First-principles data

[PBE+U] rhombohedral MnO3Zr [#161]: magnetic moment per atom = 0.0 μB per atom
[rev-vdW-DF2] monoclinic AlB5N6 [#8]: formation energy per atom = -1.2 eV atom⁻¹
[PBEsol0] tetragonal AlGaN2 [#123], on the lattice of ScAlN2: calculated bandgap = 2.3 eV
[GGA-PBE] Sr2RuNbO6 [I4/m], -4.5% biaxial strain in the (001) plane, other dimensions held: magnetic moment per atom = 0.1 μB per atom
[AM05] LaAg5 [P6/mmm]: formation energy per atom = -0.1 eV atom⁻¹
[GGA-PBE] monoclinic Ge9Si [#8]: calculated density = 4.804 g cm⁻³, ⟨dNN⟩ = 2.470 angstrom, length of lattice vector a = 13.45 angstrom, b-axis lattice constant = 4.058 angstrom, lattice parameter c = 9.929 angstrom, lattice angle β of the conventional cell = 119.5 degrees
[PET-OMat-S (machine-learned potential)] cubic O6Pr2TiZn [#225]: min. optical phonon freq. at Γ (imag. as negative) = -265.2 cm-1
[LDA] Sb4SeTe5 [Cm] (remark: doubtful: it includes the strain energy of another functional's geometry): formation energy per atom = -0.1 eV atom⁻¹
[GGA-PBEsol] A15 Ta3Si [Pm-3n]: calculated density = 14.53 g cm⁻³, ⟨dNN⟩ = 2.611 angstrom, length of lattice vector a = 5.072 angstrom, average nearest-neighbor distance at the 14-coordinate Ta site = 2.947 angstrom [experiment: Ta3Si (PTi3 type, P42/n): density = 14.11 g/cm³]
[GGA-PBEsol] rhombohedral Ge7Si3 [#160], -2% uniaxial strain along [11-20]: atomic volume = 22 Å³/atom
[GW (G₀W₀@PBE)] orthorhombic Li3PS2Se2 [#42], -4.5% uniaxial strain along [001]: calculated bandgap = 3.2 eV
[PET-MAD-S 1.6 (machine-learned potential)] hexagonal HfN2Zr [#187], +3% biaxial strain in the (11-20) plane: E_strained − E_unstrained = 35.13 meV per atom, average in-plane normal stress (+ tensile, − compressive) = 15.26 GPa
[GGA-PBE] VSnS2Se2, sheet, +1.5% uniaxial strain in its plane, at right angles to a shortest lattice vector, other dimensions held: magnetic moment per atom = 0.1 μB per atom
[GGA-PBE] Rb2GeSnIBr5 [Pmmm] (remark: doubtful: it includes the strain energy of another functional's geometry): formation energy per atom = -1.2 eV atom⁻¹
[PBE+U] Mn4Sn2O9F2 [C2/m]: length of lattice vector a = 14.23 angstrom, b-axis lattice constant = 3.821 angstrom, lattice parameter c = 10.18 angstrom, lattice angle β of the conventional cell = 133.1 degrees
[GGA-PBEsol] monoclinic LiO3Ta [#15]: calculated lowest direct bandgap = 4.179 eV [experiment: LiO3Ta (R3c): smallest direct gap = 4.9 eV (298 K)]